According to r2SCAN+rVV10, a film of Pm-3m Pd3Sn (100) on Cmcm Ta3N5 (001) (remark: this method failed a lab check: work of separation) has a work of separation (WoS) of 1.97 J m⁻².

At the DFT-r2SCAN level, Sc3Si5 on Si(110) shows an interface energy E_int of 0.87 J m⁻².

According to r2SCAN with HSE06 band edges, Mo2N on a 3C-SiC (110) substrate (remark: this method failed its lab check) has an electron injection barrier of 0.50 eV and a hole injection barrier of 1.72 eV.

According to r2SCAN with HSE06 band edges, RhSi on Si(111), with segregated Te (remark: this method failed its lab check) has an electron injection barrier of 0.24 eV and a hole injection barrier of 0.88 eV.